Computed values

## cubic perovskite LaTiO3
DFT-r2SCAN results
net spin moment: 0.00 μ_B/atom
measured: LaTiO3 (phase not stated): saturation moment per atom 0.0014 μB (4.2 K, weak ferromagnet)